First-principles data

Pt4Zn3Ge5 in #215
functional: r²SCAN with the coupling to phonons
Sommerfeld coefficient γ in r2SCAN: 19.71 mJ/(mol K²)